## gaseous Ni(NH2)2Cl2
PW6B95-D3(BJ)//ωB97X-V results
remark: spin-contaminated; a species has a lower, rearranged form
spin-state energy of the triplet with respect to the singlet: 2.2 kJ mol⁻¹
energy of the quintet relative to the singlet: 36.4 kJ/mol

## gaseous MoOCp(CO)(NO)
ωB97M-V//ωB97X-D3(BJ) results
spin-state energy of the triplet with respect to the singlet: 34.9 kJ mol⁻¹

## gaseous RuH(CH3O)Cl2(CO)2
r2SCAN-D4//ωB97X-D3(BJ) results
spin-state energy of the triplet with respect to the singlet: 18.6 kJ mol⁻¹

## gaseous RuHCl2I(CO)2
r2SCAN-D4//ωB97X-D3(BJ) results
spin-state energy of the triplet with respect to the singlet: 33.5 kJ mol⁻¹